First-principles data

Ir1 Pd1 Si2 (0 1 0) (P21/m), slab thickness = 3.5 Å by HSE => vacuum work function 4.73 eV
Ca3 Mg2 Zn2, (100) film, with a thickness of about 11 Å, orientation given in the ordered crystal's own axes by HISS => vacuum work function 3.16 eV
Hf1 S2 Te2 V1 (P2/m), sheet, 2-layer-thick film by r²SCAN => vacuum work function 5.29 eV
Au2 N1 Sr4 (1 0 0) (I4/mmm), slab thickness = 7.6 Å by rev-vdW-DF2 => vacuum work function 2.63 eV
Co2 Hf3 Si4 (1 1 0) (C2/m), slab thickness = 10.7 Å by HSE => vacuum work function 3.71 eV
BaSrRhGe (R3m), (11-20) surface, 6.5 Å film by HSE => vacuum work function 2.50 eV
Mg1 Sc4 Y1 (1 1 0) (P4/mmm), slab thickness = 9.4 Å by GGA-PBEsol => vacuum work function 3.02 eV
ordered Ba0.75Sr0.25 (0 0 1) (Cmcm), slab thickness = 13.7 Å by vdW-DF-cx => vacuum work function 0.65 eV
Ag4CuIn3 (P3m1), (11-20) surface, 7.7 Å film by HSE => vacuum work function 4.05 eV
La1 Sr2 Te3 (11-20) (P-3m1), slab thickness = 9.2 Å by r²SCAN => vacuum work function 2.68 eV
Rh1 Ti1, (001) film, ~8 Å thick by GGA-PBEsol => vacuum work function 4.46 eV
Al3 Ir2 La1 (1 1 0) (Cmcm), slab thickness = 18.5 Å by HSE => vacuum work function 3.22 eV
Co2 Fe7 (10-10) (P-3m1), slab thickness = 13.7 Å by r²SCAN => vacuum work function 4.20 eV
Co3 Ni1 Ru2 (11-20) (P3m1), slab thickness = 5.2 Å by r²SCAN => vacuum work function 4.48 eV
Ag1 Ru1 Sc1 Y1 (1 1 0) (P4mm), slab thickness = 11.7 Å by GGA-PBEsol => vacuum work function 3.64 eV
Pb1 Te2 (0 0 1) (Pnnm), slab thickness = 7.1 Å by rev-vdW-DF2 => vacuum work function 4.49 eV